{"compound": "BaTiO3 perovskite (2 In_Ti + 1 O vacancy per 8 f.u.)", "system": "lowest arrangement found, stress-free, space group P1", "method": "r2SCAN+rVV10", "remark": "not checked against measurements", "share of O in the valence band edge": 0.99, "share of Ti in the conduction band edge": 0.70, "share of O in the conduction band edge": 0.22, "share of Ba in the conduction band edge": 0.05}
{"compound": "(111)-oriented CaTiO3/CaZrO3 perovskite superlattice", "system": "2 and 2 cation planes in turn, stress-free, space group Pc", "method": "r2SCAN+rVV10", "remark": "not checked against measurements", "share of O in the valence band edge": 0.94, "share of Ti in the conduction band edge": 0.82, "share of Zr in the conduction band edge": 0.09, "share of O in the conduction band edge": 0.06}
{"compound": "BaTiO3 perovskite (2 Na_Ba + 1 O vacancy per 8 f.u.)", "system": "lowest arrangement found, stress-free, space group Pm", "method": "r2SCAN+rVV10", "remark": "not checked against measurements", "share of O in the valence band edge": 0.99, "share of Ti in the conduction band edge": 0.94, "share of O in the conduction band edge": 0.05}
{"compound": "perovskite-phase SrTiO3 with Ca occupying 4 of the Sr sites in 8 formula units", "system": "one quasi-random cell, (111) film at -2% biaxial strain, space group P1", "method": "r2SCAN+rVV10", "remark": "not checked against measurements", "share of O in the valence band edge": 0.96, "share of Ti in the conduction band edge": 0.94}
{"compound": "perovskite BaTiO3:Zn,Ta (1 Zn_Ti + 2 Ta_Ti per 8 f.u.)", "system": "lowest arrangement found, stress-free, space group Cm", "method": "r2SCAN+rVV10", "remark": "not checked against measurements", "share of O in the valence band edge": 0.76, "share of Zn in the valence band edge": 0.18, "share of Ti in the valence band edge": 0.05, "share of Ti in the conduction band edge": 0.76, "share of Ta in the conduction band edge": 0.14, "share of O in the conduction band edge": 0.09}
{"compound": "8-formula-unit BaTiO3 perovskite supercell with 1 Nd substituted for Ba and 1 Al for Ti", "system": "one quasi-random cell, stress-free, space group R3m", "method": "r2SCAN+rVV10", "remark": "not checked against measurements; 4f levels left out", "share of O in the valence band edge": 0.99, "share of Ti in the conduction band edge": 0.90, "share of O in the conduction band edge": 0.08}
{"compound": "perovskite CaTiO3:Mg,W (1 Mg_Ti + 1 W_Ti per 8 f.u.)", "system": "lowest arrangement found, stress-free, space group P1", "method": "r2SCAN+rVV10", "remark": "not checked against measurements", "share of O in the valence band edge": 0.93, "share of Ti in the conduction band edge": 0.57, "share of W in the conduction band edge": 0.31, "share of O in the conduction band edge": 0.11}
{"compound": "Ti-doped rock-salt MgO with 2 Mg vacancies (2 Ti for Mg in 16 formula units)", "system": "lowest arrangement found, stress-free, space group C2/m", "method": "r2SCAN+rVV10", "remark": "not checked against measurements", "share of O in the valence band edge": 0.96, "share of Ti in the conduction band edge": 0.89, "share of O in the conduction band edge": 0.10}